RuSbAs (Pmn2_1, #31), +2% (010) biaxial strain, out-of-plane dimension fixed; PBE; energy relative to the unstrained cell: 14.32 meV/atom; mean in-plane stress, positive in tension: 5.712 GPa
Ni2FeMn (Pmmm, #47), biaxially strained by +1.6% in the (001) plane; MEAM (force field) (remark: not the ground state); energy relative to the unstrained cell: 5.405 meV/atom; mean in-plane stress, positive in tension: 4.594 GPa
PtK2H4 (I4/mmm, #139), [100] axis strained uniaxially by -0.8%; PBEsol; energy relative to the unstrained cell: 0.112 meV/atom; uniaxial stress, positive in tension: -0.173 GPa
InSc4YN6 (C2/m, #12), +2.4% (001) biaxial strain, out-of-plane dimension fixed; SevenNet-0 (machine-learned potential); energy relative to the unstrained cell: 19.05 meV/atom; mean in-plane stress, positive in tension: 9.886 GPa
AlBN2 (P3m1), -4.5% biaxial strain in the (0001) plane; PET-OMAD-S (machine-learned potential); energy relative to the unstrained cell: 63.46 meV/atom; mean in-plane stress, positive in tension: -30.24 GPa
wurtzite InAs (P63mc), -1.5% biaxial strain in the (0001) plane; GFN1-xTB (tight binding); energy relative to the unstrained cell: 3.392 meV/atom; mean in-plane stress, positive in tension: -1.297 GPa
ScHfMo2Ga2 (Amm2), +3% uniaxial strain along [010]; PET-OMAD-S (machine-learned potential); energy relative to the unstrained cell: 7.322 meV/atom; uniaxial stress, positive in tension: 4.534 GPa
V2O5 (vanadium(V) oxide), 2D form, +1.2% uniaxial strain along the shortest lattice vector; PBE; energy relative to the unstrained cell: 0.741 meV/atom; uniaxial stress, positive in tension: 0.717 N/m
TiSnBa2O6 (P4mm, #99), [001]–[100] shear strain: +3%; rigid-ion Morse (force field) (remark: doubtful); energy relative to the unstrained cell: 4.211 meV/atom; shear stress: 3.353 GPa
PdTe2 (palladium ditelluride) (P-3m1, #164), +3.6% (0001) biaxial strain, out-of-plane dimension fixed; CHGNet 0.3.0 (machine-learned potential); energy relative to the unstrained cell: 11.05 meV/atom; mean in-plane stress, positive in tension: 1.306 GPa
Ga8PAs6Sb (Pmm2), +1% biaxial strain in the (001) plane; PBEsol; energy relative to the unstrained cell: 1.448 meV/atom; mean in-plane stress, positive in tension: 1.082 GPa
In2NAs (Pmn2_1, #31), biaxially strained by +1.2% in the (001) plane; PBE (remark: doubtful); energy relative to the unstrained cell: 2.076 meV/atom
GaInN2 (Cm, #8), -1.5% strain along the [010] axis, no transverse cell relaxation; SevenNet-l3i5 (machine-learned potential); energy relative to the unstrained cell: 2.327 meV/atom; uniaxial stress, positive in tension: -3.632 GPa
anatase-type tin dioxide, -3% strain along the [110] axis, no transverse cell relaxation; rigid-ion Morse (force field); energy relative to the unstrained cell: 11.85 meV/atom; uniaxial stress, positive in tension: -9.846 GPa
MgO (magnesium oxide), biaxially strained by +2% in the (001) plane; CHGNet 0.3.0 (machine-learned potential); energy relative to the unstrained cell: 5.578 meV/atom; mean in-plane stress, positive in tension: 4.386 GPa
BaPbZr2O6 (Pmm2), -0.5% uniaxial strain along [010]; SevenNet-0 (machine-learned potential); energy relative to the unstrained cell: 0.227 meV/atom; uniaxial stress, positive in tension: -0.977 GPa
GeSSe, 2D form, uniaxial ΔL/L0 = +2.4% along the in-plane direction orthogonal to a shortest lattice vector; LDA; energy relative to the unstrained cell: 2.732 meV/atom; uniaxial stress, positive in tension: 1.479 N/m
AlGaInP3 (Cm, #8), [010] axis strained uniaxially by -3%; GFN1-xTB (tight binding); energy relative to the unstrained cell: 6.315 meV/atom; uniaxial stress, positive in tension: -2.969 GPa
WC-type niobium nitride, biaxially strained by +0.75% in the (11-20) plane; SevenNet-l3i5 (machine-learned potential); energy relative to the unstrained cell: 2.718 meV/atom; mean in-plane stress, positive in tension: 5.188 GPa
ZnCdS2 (P3m1, #156), biaxially strained by +2% in the (0001) plane; PET-OMat-S (machine-learned potential); energy relative to the unstrained cell: 5.950 meV/atom; mean in-plane stress, positive in tension: 1.998 GPa
SiGe3 (P-4m2, #115), biaxially strained by +3.6% in the (001) plane; LDA; energy relative to the unstrained cell: 23.94 meV/atom; mean in-plane stress, positive in tension: 4.718 GPa
Ge6TeSe5 (Cm, #8), [001] axis strained uniaxially by +1.2%; PBEsol; energy relative to the unstrained cell: 0.714 meV/atom; uniaxial stress, positive in tension: 0.872 GPa
PdAg3 (I4/mmm), +3% uniaxial strain along [001]; PET-OMat-S (machine-learned potential); energy relative to the unstrained cell: 2.081 meV/atom; uniaxial stress, positive in tension: 1.397 GPa
PbSrGe2O6 (P4/mmm, #123), [001] axis strained uniaxially by +0.75%; SevenNet-0 (machine-learned potential); energy relative to the unstrained cell: 0.357 meV/atom; uniaxial stress, positive in tension: 1.300 GPa
AlSc4N5 (R-3m, #166), biaxially strained by +3% in the (0001) plane; LDA; energy relative to the unstrained cell: 29.16 meV/atom; mean in-plane stress, positive in tension: 14.61 GPa
NiPt3Ge2Si2 (Pm, #6), +3.6% strain along the [010] axis, no transverse cell relaxation; SevenNet-0 (machine-learned potential); energy relative to the unstrained cell: 8.241 meV/atom; uniaxial stress, positive in tension: 4.693 GPa
Co4GeSi3 (R3, #146), [1-100] axis strained uniaxially by +2%; GFN1-xTB (tight binding); energy relative to the unstrained cell: 2.638 meV/atom; uniaxial stress, positive in tension: 3.559 GPa
GaIn2ScO6 (R3, #146), biaxially strained by -2.4% in the (0001) plane; LDA; energy relative to the unstrained cell: 15.36 meV/atom; mean in-plane stress, positive in tension: -9.096 GPa
rock-salt SnSe (Fm-3m), -1.5% uniaxial strain along [001]; PBE; energy relative to the unstrained cell: 2.510 meV/atom; uniaxial stress, positive in tension: -1.988 GPa
rhombohedral bismuth ferrite (R3c, #161), biaxially strained by +0.75% in the (0001) plane; SevenNet-l3i5 (machine-learned potential); energy relative to the unstrained cell: 1.200 meV/atom; mean in-plane stress, positive in tension: 1.971 GPa
Y3Sc2GaN6 (P3m1), +1.6% biaxial strain in the (11-20) plane; PBEsol; energy relative to the unstrained cell: 6.874 meV/atom; mean in-plane stress, positive in tension: 5.187 GPa
GaSc3N4 (P4/mmm, #123), [100]–[001] shear strain: +3.6%; SevenNet-l3i5 (machine-learned potential); energy relative to the unstrained cell: 6.042 meV/atom; shear stress: 4.806 GPa